Simulation summary

r²SCAN+rVV10 predicts that beta-tellurium(VI) oxide has a mass density of 6.42 g/cm^3, a formation energy ΔEcp relative to the most competing phases of -74 meV atom⁻¹ and a cohesive energy (E_coh) of 3.78 eV/atom. When TeO3 (R-3c) is measured, the density is 5.07 g/cm³.
r2SCAN gives berthierite (FeS₄Sb₂) in Pnma a mass density of 4.54 g/cm^3, a formation energy ΔEcp relative to the most competing phases of 37 meV atom⁻¹ and a cohesive energy (E_coh) of 3.42 eV/atom. In experiments on it, the density is 4.64 g/cm³ (berthierite).
r²SCAN+rVV10 predicts that Sb₂Tm₅ in Cmcm has a mass density of 9.60 g/cm^3, a formation energy ΔEcp relative to the most competing phases of 26 meV atom⁻¹ and a Fermi-level density of states of 0.82 per eV per atom.
r2SCAN predicts that gamma′-GaNi₃ has a mass density of 9.21 g/cm^3, a formation energy ΔEcp relative to the most competing phases of -23 meV atom⁻¹, a cohesive energy (E_coh) of 4.48 eV/atom and a Fermi-level density of states of 0.52 per eV per atom.
r2SCAN predicts that Ba₃Nb₆O₂₆Si₄ in P-62m has a mass density of 4.55 g/cm^3, a formation energy ΔEcp relative to the most competing phases of -14 meV atom⁻¹ and a cohesive energy (E_coh) of 6.62 eV/atom.
r²SCAN+U gives AsCu₂O₇V in Cm a mass density of 4.44 g/cm^3 and a formation energy ΔEcp relative to the most competing phases of 9 meV atom⁻¹.
r2SCAN gives AgInSe₄Zn₂ in I-42m a mass density of 5.50 g/cm^3, a formation energy ΔEcp relative to the most competing phases of 16 meV atom⁻¹ and a cohesive energy (E_coh) of 2.97 eV/atom.
r2SCAN predicts that Sc2Zr5O13 in R3 has a mass density of 5.45 g/cm^3, a formation energy ΔEcp relative to the most competing phases of 38 meV atom⁻¹ and a cohesive energy (E_coh) of 7.40 eV/atom. As measured, Sc2Zr5O13 (R-3) has a density of 5420 kg/m³.
r2SCAN gives Ag₄Se₅Te in P1 a mass density of 6.18 g/cm^3 and a cohesive energy (E_coh) of 2.67 eV/atom.
r2SCAN predicts that BeP₄Si₂Zn in I-4 has a mass density of 2.97 g/cm^3, a formation energy ΔEcp relative to the most competing phases of 10 meV atom⁻¹ and a cohesive energy (E_coh) of 3.94 eV/atom.
r2SCAN gives FeSn₄ in P4/mmm (spin-restricted) a mass density of 7.78 g/cm^3, a cohesive energy (E_coh) of 3.32 eV/atom and a Fermi-level density of states of 0.439 per eV per atom.
r2SCAN gives Cd₅OS₄ in I-4m2 a mass density of 5.07 g/cm^3, a formation energy ΔEcp relative to the most competing phases of 48 meV atom⁻¹ and a cohesive energy (E_coh) of 2.85 eV/atom.
optB86b-vdW gives In₄Pd in P4/nbm a mass density of 7.93 g/cm^3, a formation energy ΔEcp relative to the most competing phases of 53 meV atom⁻¹ and a Fermi-level density of states of 0.45 per eV per atom.
r²SCAN+rVV10 predicts that Li2SiSe3 in Cc has a mass density of 3.43 g/cm^3, a formation energy ΔEcp relative to the most competing phases of 3 meV atom⁻¹ and a cohesive energy (E_coh) of 3.69 eV/atom.
r²SCAN+rVV10 predicts that Ga₂Sb₂Y₅ in Cmce has a mass density of 5.76 g/cm^3, a formation energy ΔEcp relative to the most competing phases of -23 meV atom⁻¹, a cohesive energy (E_coh) of 4.73 eV/atom and a Fermi-level density of states of 0.34 per eV per atom.
r2SCAN predicts that IrMgZn₂ in Cmcm has a mass density of 8.82 g/cm^3, a formation energy ΔEcp relative to the most competing phases of 123 meV atom⁻¹, a cohesive energy (E_coh) of 3.19 eV/atom and a Fermi-level density of states of 0.31 per eV per atom.